LAK on r2SCAN geometries gives an In atom (neighbours O at 2.07, 2.09, 2.13, 2.14 and 2.24 Å; nearest metal In at 3.01 Å; 5.65 Å from the defect) at an O vacancy (charge +1; the missing O was bonded to 3 In; nearest metals In at 1.9 Å, In at 2.0 Å, In at 2.6 Å, Ga at 2.9 Å and In at 3.1 Å) in a-InGaZnO$_{4}$ (low density, 5.53 g/cc) (remark: not checked against measurements; a learned potential made the glass; the isotropic part lacks core polarization; this form is never the stable one in HSE06) a ¹¹⁵In isotropic hyperfine coupling constant of 21.1 MHz, a smallest-magnitude principal value of the ¹¹⁵In hyperfine tensor of 19.8 MHz, a ¹¹⁵In HFCC (intermediate-magnitude principal component) of 20.2 MHz and a ¹¹⁵In A-tensor principal value (largest by absolute value) of 23.3 MHz.
r2SCAN predicts that an In atom (neighbours O at 2.10, 2.13, 2.17, 2.18 and 2.20 Å; nearest metal Ga at 3.06 Å; 5.06 Å from the defect) at an O vacancy (charge +1; the missing O was bonded to 1 Ga and 2 Zn; nearest metals Zn at 1.8 Å, Ga at 1.8 Å, Ga at 2.8 Å, Zn at 2.9 Å and Zn at 3.4 Å) in amorphous In-Ga-Zn oxide (In:Ga:Zn = 1:3:6) (remark: not checked against measurements; a learned potential made the glass; it may ionize in a larger cell; this method's Ga and In couplings were 30 to 70% too small in two measured radicals; the isotropic part lacks core polarization; this form is never the stable one in HSE06) has a ¹¹⁵In isotropic hyperfine coupling constant of 114 MHz, a smallest-magnitude principal value of the ¹¹⁵In hyperfine tensor of 113 MHz, a ¹¹⁵In HFCC (intermediate-magnitude principal component) of 113 MHz and a ¹¹⁵In A-tensor principal value (largest by absolute value) of 117 MHz.
HSE06 on r2SCAN geometries gives an In atom (neighbours O at 2.11, 2.17, 2.20, 2.22, 2.22 and 2.22 Å; nearest metal Ga at 3.02 Å; 5.08 Å from the defect) at an O vacancy (charge +1; the missing O was bonded to 1 In and 2 Ga; nearest metals Ga at 1.8 Å, Ga at 1.9 Å, In at 2.3 Å, In at 3.5 Å and Ga at 3.6 Å) in non-crystalline In-Ga oxide of metal composition In:Ga = 1:1 (remark: not checked against measurements; a learned potential made the glass; this method's Ga and In couplings were 30 to 70% too small in two measured radicals; the isotropic part lacks core polarization; this form is never the stable one in HSE06) a ¹¹⁵In isotropic hyperfine coupling constant of 45.4 MHz, a smallest-magnitude principal value of the ¹¹⁵In hyperfine tensor of 43.5 MHz, a ¹¹⁵In HFCC (intermediate-magnitude principal component) of 43.5 MHz and a ¹¹⁵In A-tensor principal value (largest by absolute value) of 49.3 MHz.
r2SCAN predicts that an In atom (neighbours O at 2.11, 2.13, 2.15, 2.21 and 2.30 Å; nearest metal Ga at 3.04 Å; 2.28 Å from the defect) at an O vacancy (charge +1; the missing O was bonded to 2 In and 2 Zn; nearest metals In at 2.1 Å, Zn at 2.2 Å, In at 2.3 Å, Zn at 2.5 Å and Zn at 3.5 Å) in amorphous oxide with a metal composition of In:Ga:Zn = 2:1:1 (remark: not checked against measurements; a learned potential made the glass; it may ionize in a larger cell; this method's Ga and In couplings were 30 to 70% too small in two measured radicals; the isotropic part lacks core polarization; this form is never the stable one in HSE06) has a ¹¹⁵In isotropic hyperfine coupling constant of 795 MHz, a smallest-magnitude principal value of the ¹¹⁵In hyperfine tensor of 774 MHz, a ¹¹⁵In HFCC (intermediate-magnitude principal component) of 775 MHz and a ¹¹⁵In A-tensor principal value (largest by absolute value) of 836 MHz.
r2SCAN gives an In atom (neighbours O at 2.10, 2.16, 2.20 and 2.37 Å; nearest metal Zn at 2.94 Å; 1.84 Å from the defect) with the most spin in its sphere at an O vacancy (charge +1; the missing O was bonded to 2 In and 2 Zn; nearest metals In at 1.8 Å, Zn at 2.0 Å, In at 2.6 Å, Zn at 3.0 Å and Zn at 3.0 Å) in amorphous In-Zn oxide (In:Zn = 1:2) (remark: not checked against measurements; a learned potential made the glass; this method's Ga and In couplings were 30 to 70% too small in two measured radicals; the isotropic part lacks core polarization; this form is never the stable one in HSE06) a ¹¹⁵In isotropic hyperfine coupling constant of 2653 MHz, a smallest-magnitude principal value of the ¹¹⁵In hyperfine tensor of 2571 MHz, a ¹¹⁵In HFCC (intermediate-magnitude principal component) of 2574 MHz and a ¹¹⁵In A-tensor principal value (largest by absolute value) of 2814 MHz.
r2SCAN gives an In atom (neighbours O at 2.06, 2.07, 2.11, 2.15 and 2.23 Å; nearest metal Ga at 3.08 Å; 3.52 Å from the defect) at an O vacancy (charge +1; the missing O was bonded to 4 Ga; nearest metals Ga at 1.9 Å, Ga at 2.2 Å, Ga at 2.3 Å, Ga at 2.4 Å and Ga at 3.5 Å) in non-crystalline In-Ga oxide of metal composition In:Ga = 1:5 (remark: not checked against measurements; a learned potential made the glass; it may ionize in a larger cell; this method's Ga and In couplings were 30 to 70% too small in two measured radicals; the isotropic part lacks core polarization; this form is never the stable one in HSE06) a ¹¹⁵In isotropic hyperfine coupling constant of 120 MHz, a smallest-magnitude principal value of the ¹¹⁵In hyperfine tensor of 120 MHz, a ¹¹⁵In HFCC (intermediate-magnitude principal component) of 120 MHz and a ¹¹⁵In A-tensor principal value (largest by absolute value) of 121 MHz.
HSE06 on r2SCAN geometries predicts that an In atom (neighbours O at 2.02, 2.05, 2.14, 2.25, 2.43 and 2.46 Å; nearest metal Ga at 3.09 Å; 3.33 Å from the defect) at interstitial H (charge 0; as H on metal; nearest metals Zn at 1.7 Å, Zn at 1.9 Å, Zn at 2.7 Å, In at 3.0 Å and Zn at 3.1 Å) in amorphous oxide with a metal composition of In:Ga:Zn = 3:1:2 (remark: a learned potential made the glass; the structure isn't a minimum in HSE06; this method's Ga and In couplings were 30 to 70% too small in two measured radicals; the isotropic part lacks core polarization; this form is never the stable one in HSE06) has a ¹¹⁵In isotropic hyperfine coupling constant of -21.7 MHz, a smallest-magnitude principal value of the ¹¹⁵In hyperfine tensor of -21.1 MHz, a ¹¹⁵In HFCC (intermediate-magnitude principal component) of -21.9 MHz and a ¹¹⁵In A-tensor principal value (largest by absolute value) of -22.0 MHz.
HSE06 on r2SCAN geometries predicts that an In atom (neighbours O at 2.11, 2.11, 2.12, 2.14 and 2.22 Å; nearest metal In at 3.25 Å; 2.69 Å from the defect) at interstitial H (charge 0; as H on metal; nearest metals Zn at 1.7 Å, In at 2.5 Å, In at 2.7 Å, Zn at 2.9 Å and In at 3.1 Å) in amorphous oxide with a metal composition of In:Ga:Zn = 4:1:1 (remark: a learned potential made the glass; the structure isn't a minimum in HSE06; this method's Ga and In couplings were 30 to 70% too small in two measured radicals; the isotropic part lacks core polarization; this form is never the stable one in HSE06) has a ¹¹⁵In isotropic hyperfine coupling constant of -74.7 MHz, a smallest-magnitude principal value of the ¹¹⁵In hyperfine tensor of -72.6 MHz, a ¹¹⁵In HFCC (intermediate-magnitude principal component) of -74.1 MHz and a ¹¹⁵In A-tensor principal value (largest by absolute value) of -77.5 MHz.
LAK on r2SCAN geometries predicts that an In atom (neighbours O at 2.07, 2.13, 2.15, 2.23 and 2.24 Å; nearest metal Zn at 3.03 Å; 2.29 Å from the defect) at an O vacancy (charge +1; the missing O was bonded to 3 In; nearest metals In at 1.8 Å, In at 2.3 Å, In at 3.4 Å, In at 3.6 Å and In at 3.7 Å) in non-crystalline In-Zn oxide of metal composition In:Zn = 2:1 (remark: not checked against measurements; a learned potential made the glass; it may ionize in a larger cell; the isotropic part lacks core polarization; this form is never the stable one in HSE06) has a ¹¹⁵In isotropic hyperfine coupling constant of 594 MHz, a smallest-magnitude principal value of the ¹¹⁵In hyperfine tensor of 557 MHz, a ¹¹⁵In HFCC (intermediate-magnitude principal component) of 560 MHz and a ¹¹⁵In A-tensor principal value (largest by absolute value) of 666 MHz.
LAK on r2SCAN geometries gives an In atom (neighbours O at 2.11, 2.14, 2.15, 2.21 and 2.48 Å; nearest metal Zn at 3.04 Å; 2.09 Å from the defect) at an O vacancy (charge +1; the missing O was bonded to 3 In and 1 Zn; nearest metals Zn at 1.8 Å, In at 2.1 Å, In at 2.2 Å, In at 2.8 Å and Zn at 3.0 Å) in amorphous oxide with a metal composition of In:Ga:Zn = 5:1:3 (remark: not checked against measurements; a learned potential made the glass; it may ionize in a larger cell; the isotropic part lacks core polarization; this form is never the stable one in HSE06) a ¹¹⁵In isotropic hyperfine coupling constant of 1436 MHz, a smallest-magnitude principal value of the ¹¹⁵In hyperfine tensor of 1395 MHz, a ¹¹⁵In HFCC (intermediate-magnitude principal component) of 1397 MHz and a ¹¹⁵In A-tensor principal value (largest by absolute value) of 1516 MHz.
r2SCAN gives an In atom (neighbours O at 2.09, 2.12, 2.19 and 2.39 Å; nearest metal Zn at 2.77 Å; 1.88 Å from the defect) with the most spin in its sphere at an O vacancy (charge +1; the missing O was bonded to 2 In, 1 Ga and 1 Zn; nearest metals Zn at 1.6 Å, In at 1.9 Å, In at 2.4 Å, Ga at 2.6 Å and Ga at 3.7 Å) in amorphous In-Ga-Zn oxide (In:Ga:Zn = 2:3:1) (remark: not checked against measurements; a learned potential made the glass; it may ionize in a larger cell; this method's Ga and In couplings were 30 to 70% too small in two measured radicals; the isotropic part lacks core polarization; this form is never the stable one in HSE06) a ¹¹⁵In isotropic hyperfine coupling constant of 5407 MHz, a smallest-magnitude principal value of the ¹¹⁵In hyperfine tensor of 5330 MHz, a ¹¹⁵In HFCC (intermediate-magnitude principal component) of 5332 MHz and a ¹¹⁵In A-tensor principal value (largest by absolute value) of 5560 MHz.
HSE06 on r2SCAN geometries gives an In atom (neighbours O at 2.07, 2.15, 2.21, 2.23, 2.23 and 2.25 Å; nearest metal Zn at 3.02 Å; 4.19 Å from the defect) at interstitial H (charge 0; as H on metal; nearest metals Zn at 1.7 Å, Zn at 2.8 Å, Ga at 2.9 Å, In at 3.2 Å and In at 3.3 Å) in amorphous In-Ga-Zn oxide (In:Ga:Zn = 2:1:2) (remark: a learned potential made the glass; the structure isn't a minimum in HSE06; this method's Ga and In couplings were 30 to 70% too small in two measured radicals; the isotropic part lacks core polarization; this form is never the stable one in HSE06) a ¹¹⁵In isotropic hyperfine coupling constant of -26.8 MHz, a smallest-magnitude principal value of the ¹¹⁵In hyperfine tensor of -25.1 MHz, a ¹¹⁵In HFCC (intermediate-magnitude principal component) of -27.4 MHz and a ¹¹⁵In A-tensor principal value (largest by absolute value) of -27.8 MHz.